Simulation summary

bare Ru(0001), RuO4 adsorbed on a full inhibitor layer of CF3COOH (bound by CF3COOH → C2O2F3* + ½ H2; 6.3 per nm²), less one molecule per cell,, 1.57 nm² cell, gas at 10 Pa by transition-state theory on rev-vdW-DF2//r²SCAN+rVV10 (remark: not checked against measurements; it binds more strongly between the inhibitors; with estimated vibrations) => log10 θeq of the intact molecule at 250 °C, neglecting reactions -10.5
dried a-SiO₂ with strained, exposed Si sites and 1.4 free OH/nm², MoO2Cl2 adsorbed on a full inhibitor layer of aniline (bound by aniline → C6H6N* + H*; 1.4 per nm²), lateral cell area 1.45 nm², under 10 Pa of gas by transition-state theory on optB88-vdW//r²SCAN+rVV10 (remark: not checked against measurements; one patch of a glass that a learned potential made; the slab has a lower form; with estimated vibrations) => log10 θeq of the intact molecule at 400 °C, neglecting reactions -8.9
non-crystalline Si₃N₄ with 4.3 surface NH₂ and 4.3 surface NH per square nanometer, (dimethylamino)dimethyl(3,3,3-trifluoropropyl)silane adsorbed, lateral cell area 1.16 nm², under 10 Pa of gas by transition-state theory on HSE06-D3(BJ)//r²SCAN+rVV10 (remark: not checked against measurements; one patch of a glass that a learned potential made; the slab has a lower form) => log10 θeq of the intact molecule at 250 °C, neglecting reactions -6.9